formula, functional, remark, thermodynamic threshold (T = 0 K) [eV]
gas-phase dissociative ionization e⁻ + HfCpMe → HfCp + CH3⁺ + 2 e⁻, ωB97M-V//ωB97X-D3(BJ), not checked against measurements; spin-contaminated, 12.87